4H-SiC in P63mc, F on C's site next to a vacancy of Si, 4H polytype, charge 0, spin 1/2, on the hexagonal site of C and the quasi-cubic site of Si, about C1 symmetry, nucleus: C with 4 Si at 1.87 to 1.90 Å, 2.93 Å from the atom with the most spin
functional: r2SCAN on HSE06 geometries
net spin on the atom (in its Voronoi cell): 0.029 electrons

silicon, substitutional Cu (Cu_Si), charge 0, spin 1/2, about Cs symmetry, nucleus: Cu with 4 Si at 2.28 to 2.37 Å, part of the defect, 2.37 Å from the atom with the most spin
functional: HSE06
remark: not the lowest state that a search found; not HSE06's ground state; may be spin-contaminated; sensitive to the k-mesh
net spin on the atom (in its Voronoi cell): 0.173 electrons
net s spin on the atom (in its PAW sphere): -0.002 electrons
net p spin on the atom (in its PAW sphere): 0.035 electrons
net d spin on the atom (in its PAW sphere): 0.042 electrons

monoclinic hafnia, Ta interstitial (Ta_i), charge 0, spin 1/2, about C1 symmetry, nucleus: Hf with 7 O at 2.12 to 2.26 Å and 1 Ta at 2.64 Å, 2.64 Å from the atom with the most spin
functional: r2SCAN on HSE06 geometries
net spin on the atom (in its Voronoi cell): 0.195 electrons

β-silicon nitride, Zn-on-Si substitution (Zn_Si), charge -1, spin 1/2, about Cs symmetry, nucleus: Si with 4 N at 1.65 to 1.77 Å, 3.5 Å from the atom with the most spin, mean of 2 alike
functional: HSE06
net spin on the atom (in its Voronoi cell): 0.000 electrons
net p spin on the atom (in its PAW sphere): -0.001 electrons
net d spin on the atom (in its PAW sphere): 0.001 electrons